Formula, Space group, Method, Result, experiment
MgGaAlSnN4, I-4, r²SCAN, ρ 5.00 g/cm³; decomposition energy (negative if stable) 37 meV atom⁻¹; energy of cohesion 4.60 eV per atom, -
RuTaO4, P21212, r²SCAN, ρ 8.67 g/cm³; decomposition energy (negative if stable) 62 meV atom⁻¹; energy of cohesion 6.43 eV per atom, -
CoNi, R-3m, r²SCAN, ρ 9.19 g/cm³; decomposition energy (negative if stable) 47 meV atom⁻¹; energy of cohesion 4.67 eV per atom; DOS at the Fermi level 1.21 per eV per atom, -
In3BO3, P63/m, r²SCAN, ρ 5.90 g/cm³; decomposition energy (negative if stable) 147 meV atom⁻¹; energy of cohesion 4.62 eV per atom; DOS at the Fermi level 0.20 per eV per atom, -
LaTi3NbN5, Cmc21, r²SCAN, ρ 5.90 g/cm³; decomposition energy (negative if stable) 214 meV atom⁻¹; energy of cohesion 6.37 eV per atom; DOS at the Fermi level 0.27 per eV per atom, -
ZnWN2, P63/mmc, r²SCAN, ρ 10.06 g/cm³; decomposition energy (negative if stable) 73 meV atom⁻¹; energy of cohesion 5.13 eV per atom; DOS at the Fermi level 0.12 per eV per atom, -
Ta4Rh9Pt7, Pmm2, r²SCAN, ρ 16.86 g/cm³; decomposition energy (negative if stable) 6 meV atom⁻¹; energy of cohesion 6.63 eV per atom; DOS at the Fermi level 0.74 per eV per atom, -
cuprous oxide, I41/amd, r²SCAN, ρ 6.84 g/cm³; decomposition energy (negative if stable) 126 meV atom⁻¹; energy of cohesion 3.93 eV per atom, "Cu2O (Pn-3m): cohesive energy 1094.4 kJ/mol, or 3.7809 eV per atom (standard enthalpy of atomisation at 298 K); Cu2O (cuprite, Pn-3m): density 6.14 g/cm³ (298 K, specific gravity)"